Computed values

W3V (Immm, orthorhombic), in the TaW3 lattice / HSE06 / density of states within about 0.2 eV of the Fermi energy 0.333 states/eV per atom / mean carrier speed at the Fermi energy 7.304 10⁵ m/s
Ni4Ti2ZrHfGe4 (Pm, monoclinic), +2.25% shear deformation between [010] and [001] / r2SCAN / lowest q = 0 optical phonon frequency ν_opt (minus sign if imaginary) 112.7 1/cm
Zn2BeMgSe4 (P3m1, trigonal) / PBEsol / mean atomic volume 21.9 Å³ per atom
BaO3 (Aea2, orthorhombic) / PBE0+SOC (remark: without LO-TO splitting) / top zone-centre optical mode 967 1/cm
B2 CoTi, +4.5% shear deformation between [001] and [110] / r2SCAN+rVV10 / net spin moment 0.44 μB per atom
ordered Ba0.5Sr0.5Ga2 (P6/mmm, hexagonal) / HSE06 / theoretical bandgap 0.00 eV
Y2Co2In (Immm) / WC / net spin moment 0.11 μB per atom
Mo5V2Ta (I4/mmm, tetragonal) / HSE06 / theoretical bandgap 0.00 eV